First-principles data

Compound; Space group; System; Theory; Remark; Result
bare Mo(110); -; "band of the rock of CH3 bonded to N (mixed with the wag of CH2 bonded to two Mo and N; 2 modes per cell) at the reacting site after the step NMe2* → MeN=CH2* + H* (earlier: NMe2 is adsorbed alone), 1.1 nm² cell"; rev-vdW-DF2; "such values missed their lab check in r2SCAN+rVV10; the product may have lower forms"; intensity-weighted average harmonic wavenumber 1074 cm^-1
β-Si3N4(0001) with 6.0 NH2 and 6.0 NH per nm²; -; band of the scissor of BH2 bonded to B and N (2 modes per cell) at the reacting site after the step N-H* + B2H6 → N-B2H5* + H2, 1.5 nm² cell; rev-vdW-DF2; "such values missed their lab check in r2SCAN+rVV10; the product may have lower forms"; intensity-weighted average harmonic wavenumber 1157 cm^-1
(101)-oriented alpha-cristobalite SiO₂ with 4.9 Q3 Si-OH surface sites per nm²; -; "band of the symmetric N-C stretch of CH3 bonded to N (mixed with the rock of CH3 bonded to N; 3 modes per cell) at the reacting site after the step B-O-H* + Hf(NMe2)4 → B-O-Hf(NMe2)3* + HNMe2 (earlier: BCl3 binds at O-H and loses Cl as HCl, then H2O replaces the grafted group's Cl with OH, releasing HCl (twice)), in-plane cell area of 1.6 nm²"; r2SCAN+rVV10; "such values missed their lab check in r2SCAN+rVV10; the product may have lower forms"; "intensity-weighted average harmonic wavenumber 968 cm^-1; harmonic freq. (deuterated, H → D) 833 cm^-1"
bare (0001)-oriented Ru; -; "band of the rock of CH3 bonded to N (mixed with the antisymmetric deformation of CH3 bonded to N; the highest in wavenumber of 4 such; 5 modes per cell) at the reacting site after the step Ta(NMe2)5 → Ta(NMe2)4* + NMe2*, in-plane cell area of 1.0 nm²"; rev-vdW-DF2; "such values missed their lab check in r2SCAN+rVV10; the product may have lower forms"; intensity-weighted average harmonic wavenumber 1214 cm^-1
HfO2; Pca21; Y on Hf's site next to interstitial H, charge +1, C1 symmetry, local vibrational mode: the highest of 2, mainly a stretch of O-H; r²SCAN; -; "harmonic wavenumber ν̃ 3605 cm^-1; ω_harm (defect H → D) 2621 cm^-1; harmonic wavenumber after ¹⁶O → ¹⁸O isotopic substitution of one oxygen atom 0.97 Å from the defect's hydrogen 3594 cm^-1"
wurtzite GaN; P6₃mc; complex formed by a Zn atom occupying a Ga lattice site and a S atom occupying a N lattice site, charge 0, Cs symmetry, local vibrational mode: the 3rd highest of 3, in a phonon gap; PBEsol at r2SCAN's lattice; its lab check passed, but had no case like this; harmonic wavenumber ν̃ 375 cm^-1
hydroxyl-terminated α-Al₂O₃(0001) (15.3 μ-OH/nm²); -; "band of the bend of OH bonded to two Al and Hf (the higher in wavenumber of 2 such; 2 modes per cell) at the reacting site after the step O-H* + HfBr4 → O-HfBr3* + HBr, in-plane cell area of 1.4 nm²"; GGA-PBEsol; "such values missed their lab check in r2SCAN+rVV10; the product may have lower forms"; intensity-weighted average harmonic wavenumber 1090 cm^-1
otherwise H-covered Si(110); -; band of the bend of SiH bonded to three Si (4 modes per cell) beside the reacting site before the step SiH3CH3(g) → SiH3* + CH3* (at two bonded surface atoms (bare Si and bare Si)), 1.3 nm² cell; GGA-PBEsol; -; intensity-weighted average harmonic wavenumber 591 cm^-1